1. Si(111), with one H on each top Si atom, after adsorbing 0.9 HF per nm², 1.15 nm² cell: r2SCAN+rVV10 (remark: a rebuilt layer, which a real surface needn't reach; from a provisional projection) mean ICOHP of the intact Si–Si back bonds before modification, for surface Si bonded to 1 F of the added atoms -5.55 eV, average back-bond ICOHP to Si after surface modification (unbroken bonds, surface Si with 1 added F) -5.56 eV